{"compound": "oxygen vacancy with H added, close to the interface between Al2O3 and As-terminated In0.5Ga0.5As(001)", "system": "located 5.2 Å into the amorphous Al2O3 film from interface 1, the upper As-terminated (001) In0.5Ga0.5As surface", "method": "HSE06", "remark": "one site in one model; shallow levels aren't counted", "thermodynamically stable charge state for all Fermi levels in the In0.5Ga0.5As gap [e]": 1}